Computed values

[r2SCAN] wz-AlN with a cation-site Yb concentration of 8.33%, zero pressure, one Al₄₄Yb₄N₄₈ SQS: longitudinal sound speed along c at open circuit = 9.42 km/s
[r2SCAN+rVV10] wz-AlN containing compensating V_cation (2.08% of cation sites) and V_N (2.08% of N sites), unstrained Al₄₇N₄₇ supercell: longitudinal sound speed along c at open circuit = 10.76 km/s
[LDA] wz-Al₀.₇₅Sc₀.₂₅N with a cation-site B concentration of 8.33%, (0001) film, biaxial strain ε = -3%, one quasi-random cation arrangement in an Al₃₂Sc₁₂B₄N₄₈ cell (remark: not checked against measurements): longitudinal sound speed along c at open circuit = 9.65 km/s
[r2SCAN] Sc-doped wurtzite GaN with Sc on 25% of cation sites, confined to alternate (0001) planes, unstrained Ga₃₆Sc₁₂N₄₈ supercell (remark: not checked against measurements): longitudinal sound speed along c at open circuit = 7.54 km/s
[HSE06] (Ca, Hf)-codoped w-Al₀.₇₅Sc₀.₂₅N with Ca on 4.17% and Hf on 4.17% of cation sites, zero pressure, one Al₃₂Sc₁₂Hf₂Ca₂N₄₈ SQS: longitudinal sound speed along c at open circuit = 8.55 km/s
[PBEsol] (Mg, Mo)-codoped w-AlN with Mg on 6.25% and Mo on 2.08% of cation sites, zero pressure, one Al₄₄Mg₃MoN₄₈ SQS: longitudinal sound speed along c at open circuit = 10.15 km/s
[r2SCAN] wurtzite AlN with Hf on 6.25% of the cation sites and compensating vacancies on 2.08% of the cation sites, (0001) film at +2% biaxial strain, one quasi-random Al44Hf3N48 cell (remark: not checked against measurements): longitudinal sound speed along c at open circuit = 9.19 km/s
[r2SCAN] (Li, Zr)-codoped w-GaN with Li on 12.5% and Zr on 25% of cation sites, zero pressure, one Ga₃₀Zr₁₂Li₆N₄₈ SQS (remark: not checked against measurements): longitudinal sound speed along c at open circuit = 6.20 km/s
[PBEsol] (Be, Si)-codoped w-GaN with Be on 25% and Si on 25% of cation sites, zero pressure, one Ga₂₄Be₁₂Si₁₂N₄₈ SQS (remark: not checked against measurements): longitudinal sound speed along c at open circuit = 9.17 km/s
[r2SCAN+rVV10] wurtzite GaN with substitutional Zn (4.17% of cations) and substitutional O (4.17% of anions), zero pressure, one Ga₄₆Zn₂N₄₆O₂ SQS (remark: not checked against measurements): longitudinal sound speed along c at open circuit = 8.08 km/s
[PBEsol] (Mg, Ti)-codoped w-AlN with Mg on 8.33% and Ti on 8.33% of cation sites, (0001) film, biaxial strain ε = -1%, one quasi-random cation arrangement in an Al₄₀Mg₄Ti₄N₄₈ cell (remark: not checked against measurements): longitudinal sound speed along c at open circuit = 10.13 km/s
[PBEsol] (Li, Ta)-codoped w-AlN with Li on 4.17% and Ta on 4.17% of cation sites, zero pressure, one Al₄₄Li₂Ta₂N₄₈ SQS: longitudinal sound speed along c at open circuit = 9.59 km/s
[r2SCAN+rVV10] wz-ZnO with a cation-site Mg concentration of 50%, (0001) film, biaxial strain ε = +1%, one quasi-random cation arrangement in a Zn₂₄Mg₂₄O₄₈ cell (remark: not checked against measurements): longitudinal sound speed along c at open circuit = 6.81 km/s
[r2SCAN+rVV10] wurtzite GaN with Mg on 6.25% of the cation sites and Mo on 2.08% of the cation sites, stress-free, one quasi-random Ga44Mg3MoN48 cell (remark: not checked against measurements): longitudinal sound speed along c at open circuit = 7.92 km/s
[PBEsol] wz-Al₀.₆₇Sc₀.₃₃N with a cation-site B concentration of 16.7%, (0001) film, biaxial strain ε = 0%, one quasi-random cation arrangement in an Al₂₄Sc₁₆B₈N₄₈ cell (remark: not checked against measurements): longitudinal sound speed along c at open circuit = 8.22 km/s
[r2SCAN] (Ca, Ti)-codoped w-AlN with Ca on 12.5% and Ti on 12.5% of cation sites, zero pressure, one Al₃₆Ca₆Ti₆N₄₈ SQS: longitudinal sound speed along c at open circuit = 9.41 km/s
[LDA] wurtzite GaN with Zn on 12.5% of the cation sites and compensating vacancies on 4.17% of the N sites, stress-free, one quasi-random Ga42Zn6N46 cell (remark: not checked against measurements): longitudinal sound speed along c at open circuit = 7.67 km/s
[LDA] wurtzite AlN with In on 4.17% of the cation sites and Y on 4.17% of the cation sites, stress-free, one quasi-random Al44In2Y2N48 cell: longitudinal sound speed along c at open circuit = 10.02 km/s
[LDA] wurtzite GaN with In on 8.33% of the cation sites, (0001) film at -3% biaxial strain, one quasi-random Ga44In4N48 cell (remark: not checked against measurements): longitudinal sound speed along c at open circuit = 8.29 km/s
[LDA] (Zn, Zr)-codoped w-AlN with Zn on 16.7% and Zr on 16.7% of cation sites, (0001) film, biaxial strain ε = -2%, one quasi-random cation arrangement in an Al₃₂Zn₈Zr₈N₄₈ cell (remark: not checked against measurements): longitudinal sound speed along c at open circuit = 8.66 km/s
[LDA] wurtzite GaN with B on 4.17% of the cation sites, (0001) film at -3% biaxial strain, one quasi-random Ga46B2N48 cell (remark: not checked against measurements): longitudinal sound speed along c at open circuit = 8.66 km/s
[HSE06] wurtzite AlN with In on 16.7% of the cation sites, with the dopants filling whole columns along c, stress-free, Al40In8N48 cell: longitudinal sound speed along c at open circuit = 9.60 km/s
[r2SCAN+rVV10] (Mg, Ta)-codoped w-AlN with Mg on 25% and Ta on 12.5% of cation sites, (0001) film, biaxial strain ε = -1%, one quasi-random cation arrangement in an Al₃₀Mg₁₂Ta₆N₄₈ cell (remark: not checked against measurements): longitudinal sound speed along c at open circuit = 8.14 km/s
[PBEsol] (Sr, Hf)-codoped w-AlN with Sr on 8.33% and Hf on 8.33% of cation sites, zero pressure, one Al₄₀Sr₄Hf₄N₄₈ SQS: longitudinal sound speed along c at open circuit = 8.33 km/s